First-principles data

tetragonal SnGa7Sr2 (P-4m2)
functional: r²SCAN
real part of the dielectric constant at a wavelength of 633 nm: 2.6
imaginary part of the dielectric function at 633 nm: 27

rhombohedral Pb8CdB6O18 (R-3)
functional: r²SCAN
formation enthalpy: -1.9 eV/atom